Calculated properties

r2SCAN+rVV10 predicts that Hf0.5Zr0.5O2 (polar orthorhombic, No. 29) doped with In and Ta on 3.12% and 3.12% of the cation sites respectively (σ = 0, Hf15Zr15InTaO64 SQS (one configuration), homogeneous P reversal through Pbcm, O anions traversing the metal planes) has an average volume per cation in the transition-state structure of 32.64 Å³ and a calculated band gap Eg (at the transition state) of 4.3 eV.
r2SCAN+rVV10 predicts that lanthanum-substituted tetragonal ZrO2 (P42/nmc) with a cation doping level of 12.5%, a compensating vacancy concentration of 3.12% of O sites and sequential dopant filling of adjacent cation layers parallel to (010) of the ferroelectric phase (relaxed lattice, Zr28La4O62 simulation cell) (remark: the tetragonal cell is distorted, and is tetragonal only on average) has a crystal volume per cation-sublattice site of 34.80 Å³.
r2SCAN+rVV10 predicts that wurtzite ZnO with Mg on 33.3% of the cation sites ((0001) film at -3% biaxial strain, one quasi-random Zn32Mg16O48 cell, uniform polarization reversal through the layered hexagonal structure) has an average volume per cation in the transition-state structure of 23.10 Å³, a c/a ratio at the transition state of 1.721 and a calculated band gap Eg (at the transition state) of 1.8 eV.
r2SCAN+rVV10 predicts that cation-deficient rocksalt Al0.67Sc0.33N with 6.25% Ti and 2.08% compensating vacancies on the cation sublattice (σ = 0, single SQS configuration, Al28Sc16Ti3N48) has a crystal volume per cation-sublattice site of 18.88 Å³.
r2SCAN+rVV10 predicts that Pca2₁ Hf0.5Zr0.5O2 ((111) film, -2% biaxial strain, one Hf16Zr16O64 SQS) has a crystal volume per cation-sublattice site of 32.72 Å³, an average anion off-centering along the polar direction, relative to the fluorite sites of 0.301 Å and a half the trace of the in-plane stress tensor (tensile positive) of -8.8 GPa.
r2SCAN+rVV10 gives wurtzite AlN with Mg on 25% of the cation sites and Ta on 12.5% of the cation sites (stress-free, one quasi-random Al30Mg12Ta6N48 cell, lowest unconstrained path found for polarization reversal in 48 formula units) an average volume per cation in the transition-state structure of 21.61 Å³, a c/a ratio at the transition state of 1.330 and a calculated band gap Eg (at the transition state) of 1.6 eV.
r2SCAN+rVV10 predicts that HfO2:Al (Pca2₁, Al on 6.25% of cation sites, 1.56% of O sites vacant for charge balance), dopants filling adjacent (010) cation planes in turn (stress-free Hf30Al2O63 supercell, uniform ferroelectric switching through the tetragonal phase) has an average volume per cation in the transition-state structure of 33.08 Å³ and a calculated band gap Eg (at the transition state) of 4.5 eV.
r2SCAN+rVV10 predicts that o-Hf0.75Zr0.25O2 (Pca2₁, polar) with 3.12% of O sites vacant and uncompensated (σ = 0, Hf24Zr8O62 SQS (one configuration), homogeneous P reversal through Pbcm, O anions traversing the metal planes) has an average volume per cation in the transition-state structure of 32.09 Å³ and a calculated band gap Eg (at the transition state) of 2.1 eV.
r2SCAN+rVV10 gives Pca2₁ Hf0.5Zr0.5O2 with 6.25% Gd on cation sites, compensated by vacancies on 1.56% of O sites ((111) film, +2% biaxial strain, one Hf15Zr15Gd2O63 SQS) a crystal volume per cation-sublattice site of 34.69 Å³, an average anion off-centering along the polar direction, relative to the fluorite sites of 0.250 Å and a half the trace of the in-plane stress tensor (tensile positive) of 6.3 GPa.
r2SCAN+rVV10 predicts that In-doped rocksalt Al0.83Sc0.17N with 8.33% of the cation sites substituted (σ = 0, single SQS configuration, Al36Sc8In4N48) has a crystal volume per cation-sublattice site of 18.34 Å³.
r2SCAN+rVV10 predicts that barium-doped ZrO2, antipolar orthorhombic phase (Pbca), 3.12% of cation sites doped, 1.56% of oxygen sites vacant as compensation (σ = 0, single SQS configuration, Zr31BaO63) has a crystal volume per cation-sublattice site of 34.02 Å³.
r2SCAN+rVV10 predicts that wz-AlN with La on 25% of all cation sites, added plane by plane to adjacent (0001) layers (no applied stress, Al36La12N48 supercell, polarity inversion in 48 f.u. via the lowest-energy unconstrained route found) has an average volume per cation in the transition-state structure of 24.73 Å³, a c/a ratio at the transition state of 1.714 and a calculated band gap Eg (at the transition state) of 1.7 eV.
r2SCAN+rVV10 gives Pca2₁ Hf0.5Zr0.5O2 with 6.25% Ga on cation sites, compensated by vacancies on 1.56% of O sites ((001) film, 0% biaxial strain, one Hf15Zr15Ga2O63 SQS) a crystal volume per cation-sublattice site of 33.34 Å³, an average anion off-centering along the polar direction, relative to the fluorite sites of 0.247 Å and a half the trace of the in-plane stress tensor (tensile positive) of 0.0 GPa.
r2SCAN+rVV10 gives layered hexagonal (held flat) Al0.67Sc0.33N with P on 8.33% of the anion sites (stress-free, one quasi-random Al32Sc16P4N44 cell) a crystal volume per cation-sublattice site of 23.14 Å³ and a c-to-a ratio of 1.274.
r2SCAN+rVV10 predicts that Al0.75Sc0.25N, layered hexagonal, buckling suppressed by constraint, cation-site dopants Ca (4.17%) and Zr (4.17%) (σ = 0, single SQS configuration, Al32Sc12Zr2Ca2N48) has a crystal volume per cation-sublattice site of 22.15 Å³ and a c-to-a ratio of 1.252.
r2SCAN+rVV10 predicts that GaN (wurtzite), Sr content 8.33% and Sn content 8.33% of cation sites (fully relaxed, one Ga40Sr4Sn4N48 SQS, lowest unconstrained polarization switching pathway found for 48 f.u.) has an average volume per cation in the transition-state structure of 24.86 Å³, a c/a ratio at the transition state of 1.616 and a calculated band gap Eg (at the transition state) of 1.1 eV.